{"compound": "NbW", "space_group": "P4/mmm", "system": "lattice parameters set to NbRu values", "method": "DFT-LDA", "DOS within ~0.2 eV of E_F [states/eV per atom]": 0.536, "mean Fermi velocity ⟨v_F⟩ [10⁵ m/s]": 9.023}
{"compound": "C4Mo3Nb3", "space_group": "P4mm", "system": "P = 7.5 GPa", "method": "LAK", "DOS within ~0.2 eV of E_F [states/eV per atom]": 0.444}